harmonic transition-state theory on r²SCAN+rVV10//rev-vdW-DF2 run on reaction Mo(CH2CHCH2)Cp(CO)2* + O* → Mo(CH2CHCH2)Cp(CO)* + CO2* on Mo(111) (remark: the same calculation in rev-vdW-DF2 missed its lab check on barriers; an adsorbate's ring lies on the surface, and has nearly left its metal; the barrier may be far too high, as the path may not begin at the reactant's lowest pose; only an estimate, as no saddle converged) finished: lg(k_rev/s⁻¹) at 300 °C, site-normalised, unit coverages = -3.6
harmonic transition-state theory on RPBE//rev-vdW-DF2 run on the reaction Mo(NH)(PF3)* → MoN(PF3)* + H* on Mo/N-terminated β-Mo2N(001) (remark: a ligand is bound by another atom than usual) finished: lg(k_rev/s⁻¹) at 300 °C, site-normalised, unit coverages = 1.5
harmonic transition-state theory on optB88-vdW//rev-vdW-DF2 run on the reaction SiH3CH3* → CH3* + SiH3* on Si-terminated tetragonal MoSi2(112) precovered with 1.8 C6H6 per nm², 1.65 nm² cell (remark: the same calculation in rev-vdW-DF2 missed its lab check on clean surfaces' barriers; an adsorbed state may be short-lived) finished: lg(k_rev/s⁻¹) at 300 °C, site-normalised, unit coverages = -7.5
harmonic transition-state theory on optB88-vdW//rev-vdW-DF2 run on scission of surface-bound Co(CH2CCH2)(CO) into surface-bound Co(CO) and CH2CCH2 on Co(0001) (remark: the same calculation in rev-vdW-DF2 missed its lab check on barriers; a ligand is bound by another atom than usual; the program warned about an electronic state; the saddle has no imaginary mode on a rigid slab) finished: lg(k_rev/s⁻¹) at 300 °C, site-normalised, unit coverages = 12.2
harmonic transition-state theory on r²SCAN+rVV10//rev-vdW-DF2 run on reaction Al(N(CH3)2)2(Cp)* → Al(N(CH3)2)2* + (Cp)* on Al/Cu-terminated η2-CuAl(001) (axes b < c < a) (remark: the same calculation in rev-vdW-DF2 missed its lab check on barriers; the barrier may be too low, as DFT didn't follow the whole path) finished: lg(k_rev/s⁻¹) at 300 °C, site-normalised, unit coverages = 3.0, base-10 logarithm of the reactive sticking coefficient at 300 °C = 0.0
harmonic transition-state theory on optB88-vdW//rev-vdW-DF2 run on dissociation step AlH(CH3)2(ad) → AlH(CH3)(ad) + CH3(ad) on Al/Ir-terminated IrAl(110) precovered with 15.6 × 10¹⁴ Ir atoms/cm², cell cross-section 1.02 nm^2 (remark: the same calculation in rev-vdW-DF2 missed its lab check on clean surfaces' barriers; a bond is so stretched that an adsorbate may be little more than its pieces; an adsorbed state may be short-lived; further bonds break past the saddle) finished: lg(k_rev/s⁻¹) at 300 °C, site-normalised, unit coverages = 1.5
harmonic transition-state theory on RPBE//rev-vdW-DF2 run on the reaction Si2H6* → 2 SiH3* on Si-terminated NbSi2(10-12) precovered with 6.5 Br per nm², 1.53 nm² cell (remark: the surface itself rearranges; the layer rearranges into a higher form than its reference, and a lower one may exist; only an estimate, as no saddle converged) finished: lg(k_rev/s⁻¹) at 300 °C, site-normalised, unit coverages = -2.6, log10(reaction probability per collision from the gas) at 300 °C, site blocking by the layer ignored = -28.4
harmonic transition-state theory on optB88-vdW//rev-vdW-DF2 run on surface reaction Co(tmeda)Cl2(a) + SiCl3(a) → Co(tmeda)Cl(a) + SiCl4(a) on a slab of Co/Si-terminated CoSi2(110), tmeda: tetramethylethylenediamine (remark: the same calculation in rev-vdW-DF2 missed its lab check on barriers; only an estimate, as no saddle converged; further bonds break past the saddle) finished: lg(k_rev/s⁻¹) at 300 °C, site-normalised, unit coverages = 13.1
harmonic transition-state theory on r²SCAN+rVV10//rev-vdW-DF2 run on the reaction CN* → C* + N* on Al/Co-terminated CoAl(110) precovered with 4.4 N per nm², 0.91 nm² cell (remark: the same calculation in rev-vdW-DF2 missed its lab check on clean surfaces' barriers; the program warned about an electronic state; the layer rearranges into a higher form than its reference, and a lower one may exist; the surface itself rearranges; the energy of spin polarization is rev-vdW-DF2's; the slab's lower magnetic state isn't used) finished: lg(k_rev/s⁻¹) at 300 °C, site-normalised, unit coverages = 1.0
harmonic transition-state theory on RPBE//rev-vdW-DF2 run on dissociation of adsorbed SiH3Cl into SiH3* and Cl* on Si-terminated Mo3Si(110) bearing 3.7 PF3 per nm², cell cross-section 1.35 nm^2 (remark: the layer rearranges into a higher form than its reference, and a lower one may exist) finished: lg(k_rev/s⁻¹) at 300 °C, site-normalised, unit coverages = 7.8, log10(reaction probability per collision from the gas) at 300 °C, site blocking by the layer ignored = -11.2
harmonic transition-state theory on rev-vdW-DF2 run on the reaction CH3OH* + O* → CH3O* + OH* on Ru(10-15) precovered with 8.9 O per nm², 1.35 nm² cell (remark: this method missed its lab check on clean surfaces' barriers; the layer rearranges into a higher form than its reference, and a lower one may exist; the search may have missed a lower arrangement of the layer) finished: lg(k_rev/s⁻¹) at 300 °C, site-normalised, unit coverages = 10.0
harmonic transition-state theory on RPBE//rev-vdW-DF2 run on reaction Ni(CH3CH(CH2)CH3)Cl* → Ni(CH3C(CH2)CH3)Cl* + H* on Al-terminated NiAl(100) (remark: a bond is so stretched that an adsorbate may be little more than its pieces; the barrier may be too low, as DFT didn't follow the whole path) finished: lg(k_rev/s⁻¹) at 300 °C, site-normalised, unit coverages = 8.4
harmonic transition-state theory on RPBE//rev-vdW-DF2 run on CO* → C* + O* over Si-terminated NiSi2(111) bearing 15.6 Si adatoms/nm², cell cross-section 1.15 nm^2 (remark: the surface itself rearranges; an adsorbed state may be short-lived; the barrier may be too high, as the path starts above the reactants' lowest state) finished: lg(k_rev/s⁻¹) at 300 °C, site-normalised, unit coverages = 2.4
harmonic transition-state theory on RPBE//rev-vdW-DF2 run on the reaction HCOOH* → CHOH* + O* on Ir(111) precovered with 3.9 CO per nm², 1.03 nm² cell finished: lg(k_rev/s⁻¹) at 300 °C, site-normalised, unit coverages = 5.4, log10(reaction probability per collision from the gas) at 300 °C, site blocking by the layer ignored = -17.9
harmonic transition-state theory on rev-vdW-DF2 run on reaction Rh(EtCp)(chd)* + O* → Rh(cyclo[CH2CHCHCHCHCH])(EtCp)* + OH* on Rh(100), chd: 1,3-cyclohexadiene (remark: this method missed its lab check on barriers; an adsorbate's ring lies on the surface, and has nearly left its metal) finished: lg(k_rev/s⁻¹) at 300 °C, site-normalised, unit coverages = -29.2
harmonic transition-state theory on rev-vdW-DF2 run on decomposition of SiH3Cl* to SiH3* + Cl* over Co/Si-terminated CoSi(100) in the presence of coadsorbed CO (3.4 nm⁻²), cell cross-section 1.17 nm^2 (remark: this method missed its lab check on clean surfaces' barriers; the barrier may be too high, as the path starts above the reactants' lowest state) finished: lg(k_rev/s⁻¹) at 300 °C, site-normalised, unit coverages = 7.3, log10(reaction probability per collision from the gas) at 300 °C, site blocking by the layer ignored = 0.0